{"compound": "Ta2AuZn", "space_group": "Cmm2", "method": "DFT (r2SCAN)", "electron-phonon coupling constant λ": 0.648, "electrons' mean free path at 300 K [nm]": 5.357}
{"compound": "SrMgCu2", "space_group": "R-3m", "method": "DFT-PBEsol", "resistivity at 300 K [μΩ cm]": 10.4}
{"compound": "Ba4SrO5", "space_group": "I4/m", "method": "GW (G0W0@r2SCAN)", "calculated band gap [eV]": 3.49}
{"compound": "MoN2", "space_group": "Fd-3m", "method": "mBEEF", "volume [Å³ per atom]": 25.1}